Zr2CoGa8 (space group P4/mmm) by DFT (r2SCAN) => E_f -0.44 eV atom⁻¹